Calculated properties

At the r2SCAN ΔSCF level, Be substituting for Ga neighboring P substituting for N in hexagonal GaN (charge -1, atom: Be with 3 N at 1.78 to 1.79 Å and 1 P at 2.08 Å, part of the defect) (remark: such values missed their lab check, which had only other elements) shows a Be 1s core-level shift with respect to Be_Ga in the -1 charge state of -0.56 eV.